Calculated properties

At the harmonic transition-state theory on RPBE//rev-vdW-DF2 level, the surface dissociation step CH₃CH₂CH₂* + * → CH₃CH₂CH* + H* on N/Ti-terminated TiN(100) shows a lg(k_fwd/s⁻¹) at 200 °C of -11.5, a lg(k_fwd/s⁻¹) at 300 °C of -7.4, a lg(k_fwd/s⁻¹) at 400 °C of -4.5 and a common logarithm of the rate constant of the back reaction in s⁻¹ per site, at 300 °C and unit coverages of 6.8.
At the harmonic transition-state theory on RPBE//rev-vdW-DF2 level, the reaction NiCp2* + H* → Ni(Cp)* + CpH* on Ni/Si-terminated NiSi(111) (remark: the surface itself rearranges; the saddle is only one stage's, and another may be higher; DFT didn't follow the whole path) shows a lg(kf/s⁻¹) at 200 °C, site-normalised, unit coverages of -6.9, a lg(kf/s⁻¹) at 300 °C, site-normalised, unit coverages of -3.5, a lg(kf/s⁻¹) at 400 °C, site-normalised, unit coverages of -1.0 and a common logarithm of the rate constant of the back reaction in s⁻¹ per site, at 300 °C and unit coverages of -16.1.
At the harmonic transition-state theory on RPBE//rev-vdW-DF2 level, bond cleavage in Ta(NH₂)Cl₄* yielding Ta(NH)Cl₄* + H* on ε-TaN(10-11) terminated by N atoms (remark: a bond is so stretched that an adsorbate may be little more than its pieces; a lower path, on which other bonds change too, may exist; the barrier may be far too high, as the path may not begin at the reactant's lowest pose) shows a lg(k_fwd/s⁻¹) at 200 °C of 1.2, a lg(k_fwd/s⁻¹) at 300 °C of 3.4, a lg(k_fwd/s⁻¹) at 400 °C of 4.9 and a common logarithm of the rate constant of the back reaction in s⁻¹ per site, at 300 °C and unit coverages of -8.7.
According to r²SCAN, a substitutional fluorine impurity (F_O) in amorphous InGaZnO₄ prepared by melt quenching at 270 K/ps (EF = CBM, chemical-potential references ½F₂, ½O₂) (remark: a learned potential made the glass; not checked against measurements) has a SD of E_form over sites (charge state +1) of 0.34 eV.
At the transition-state theory with Eckart tunneling on ωB97M-V//ωB97X-D3(BJ) level, the ligand-exchange reaction SiH₃N(CH₃)₂(g) + Zn(C₂H₅)₂(g) → SiH₂(CH₂CH₃)(N(CH₃)₂)(g) + ZnH(C₂H₅)(g) (remark: not checked against measurements) shows a log10 of the bimolecular rate constant in cm³/(molecule·s) at 100 °C (high-pressure limit) of -28.8, a log10 of the bimolecular rate constant in cm³/(molecule·s) at 200 °C (high-pressure limit) of -26.2, a log10 of the bimolecular rate constant in cm³/(molecule·s) at 300 °C (high-pressure limit) of -24.4 and a log10 of the bimolecular rate constant in cm³/(molecule·s) at 400 °C (high-pressure limit) of -23.2.
According to rev-vdW-DF2//r2SCAN+rVV10, the reaction O-H* + MoO2Br2 → O-MoO2Br* + HBr on amorphous TiO₂ with 4.1 OH/nm² (1.46 nm² surface unit cell) (remark: r2SCAN+rVV10 missed its lab check on barriers; a higher saddle may lie on the way; a lower path may exist; one patch of a glass that a learned potential made) has an energy barrier with respect to the adsorbed state of 0.43 eV and a transition-state energy relative to the separated reactants of -0.57 eV.
At the ωB97X-D3(BJ) level, gaseous SiHMe (name: hydrido(methyl)silicon) shows a centre-to-ligand Si–H distance of 1.525 Å, a Si–C interatomic distance of 1.893 Å and a C–Si–H interatomic angle of 95 deg.
According to rev-vdW-DF2, the reaction Mo(CH3NCH2)* → Mo* + CH3NCH2* on Mo/N-terminated β-Mo2N(001) (remark: this method puts whole depositions too far uphill) has a surface reaction energy ΔE, each adsorbate in its own cell of -0.02 eV.
According to LAK on r2SCAN geometries, β-Ga₂O₃ (space group C2/m) doped with 3.2×10²¹ cm⁻³ Ti (8.33% substitution on the Ga sublattice) (r2SCAN cell dimensions of the dopant-free crystal, periodic neutral dopants on 6-coordinate sites with O ligands, spin-orbit effects excluded) (remark: not checked against measurements; the conduction band edge is ill-defined) has a shift of the lowest majority-spin component of the split CBM relative to the undoped CBM of 0.078 eV, a spectral weight of the lowest majority-spin level of the split conduction band minimum of 24 %, a ΔE on doping (2nd-lowest sublevel of the split CB edge, majority spin) of 0.294 eV and a spectral weight of the second-lowest level into which the conduction band edge splits (majority spin) of 69 %.
According to r²SCAN, GaAs (F-43m) (under equibiaxial tensile strain in the (110) plane, relaxed along the normal) has a smallest elastic wave modulus when biaxially strained by 14% of 12.0 GPa.
At the rev-vdW-DF2//r2SCAN+rVV10 level, the reaction AsH3 → AsH2* + H* (with the H going to the surface's O, opening one of the surface's Si-O bonds) on SiOCH, modeled as methylated amorphous SiO₂ with 2.8 Si-CH₃ and 1.4 OH per nm² (1.45 nm² surface unit cell) (remark: r2SCAN+rVV10 missed its lab check on barriers; a lower path may exist; one patch of a glass that a learned potential made; the slab may have a lower form) shows an energy barrier with respect to the adsorbed state of 2.64 eV and a transition-state energy relative to the separated reactants of 2.29 eV.
According to r2SCAN+rVV10, wurtzite-type Al₀.₆₇Sc₀.₃₃N with gadolinium substituted on 2.08% of the cation sites (σ = 0, single SQS configuration, Al₃₁Sc₁₆GdN₄₈) has an average effective coordination number of N of 3.8 and a mean N bond length of 1.953 Å.
At the r2SCAN+rVV10 level, Cu_5 on Cl-terminated Si(100)-(2×1), one Cl per dimer atom (remark: this method missed its lab check; reactions weren't searched for, so a lower one may exist) shows an energy difference E(surface bonds broken) − E(lowest intact form) of -0.78 eV.
According to r2SCAN-D4//ωB97X-D3(BJ), the gas-phase ion-pair formation e⁻ + GeCl2(NCMe) → GeCl2⁻ + MeCN⁺ + e⁻ (NCMe: acetonitrile) (remark: not checked against measurements) has a thermochemical threshold Eth(0 K) of 10.64 eV.
According to LDA on r2SCAN+rVV10 geometries, the Rh/o-Hf₀.₅Zr₀.₅O₂/Rh stack in short circuit ((001)-oriented Pca2_1 film, (110)-oriented metal) (8 cation planes thick, ordered alloy, fcc Rh strained to fit the film, abrupt single-domain model, polarization counted from cubic fluorite, polarized from bottom to top, with one O vacancy in the outermost layer at the top interface, one per 79 Å², neutral cell) (remark: not checked against measurements) has an uncorrected energy cost of creating a vacancy, taking O₂ at 0 K as the reference state of 4.07 eV.
At the rev-vdW-DF2 level, CH₃ adsorbate on the clean (0001) surface of ruthenium (0.99 intact molecules per nm²) (remark: the same calculation in r2SCAN+rVV10 missed its lab check) shows an adsorption energy E_ads (negative = exothermic) of -2.48 eV.